DFT results

compound, space group, system, theory, remark, E − E(most stable terrace site) [eV]
Cu, Fm-3m, "atomic bromine adsorbed on the (111) surface, Br in an hcp hollow at the {100}-microfaceted (A) step of unreconstructed (557), coordinated to 2 step-edge Cu and 1 terrace Cu, terrace width 12.4 Å, Br spacing 7.6 Å along the step", DFT (PBEsol), not checked against measurements, -0.27